Simulation summary

When Mo8Cu [I4/mmm] (at the lattice parameters of TiMo8) is calculated with SG4, the D(E) averaged from about 0.2 eV below to about 0.2 eV above EF is 0.791 states/eV per atom.
We ran DFT-HSE06 on Ta4Sb2AsP [P-3m1] (at the lattice parameters of Hf4Sb2AsP) and found that its D(E) averaged from about 0.2 eV below to about 0.2 eV above EF is 0.504 states/eV per atom.
When NiCo2Rh [Pmm2] (under biaxial strain of +1.5% in the (001) plane, other dimensions fixed) is calculated with DFT-PBEsol, the D(E) averaged from about 0.2 eV below to about 0.2 eV above EF is 1.024 states/eV per atom, the mean magnitude of the group velocity on the Fermi surface is 2.814 10⁵ m/s, the spin polarisation of the electronic states near the Fermi level is -39.60 %, the largest local spin magnetic moment μ_spin is 1.803 Bohr magnetons, the MAE per atom (> 0 for easy axis) is -0.010 meV atom⁻¹ and the volumetric magnetocrystalline anisotropy Kmc (positive for easy axis, negative for easy plane) is -0.137 MJ/m³.
We ran optB88-vdW on Al4Co2RhRu [I4/mmm] (under biaxial strain of -0.75% in the (001) plane) and found that its D(E) averaged from about 0.2 eV below to about 0.2 eV above EF is 0.275 states/eV per atom.
When Sn4AlLi3La2 [P-4m2] is calculated with DFT-HSE06, the D(E) averaged from about 0.2 eV below to about 0.2 eV above EF is 0.097 states/eV per atom.
When MoCu3Al6 [P3m1] is calculated with mBEEF, the D(E) averaged from about 0.2 eV below to about 0.2 eV above EF is 0.344 states/eV per atom.
When NiRe5 [P4/mmm] (at the lattice parameters of Mn5Ni) is calculated with DFT-PBEsol, the D(E) averaged from about 0.2 eV below to about 0.2 eV above EF is 0.675 states/eV per atom.
When Ga3NiSr [I4mm] is calculated with DFT-r2SCAN, the D(E) averaged from about 0.2 eV below to about 0.2 eV above EF is 0.469 states/eV per atom.